A Cd dopant on a Ca site (CdCa) in SrCa3Rh (R-3m, rhombohedral) (substituted fraction x = 1/21) was studied in HSE06, where its substitutional energy equals 0.1 eV.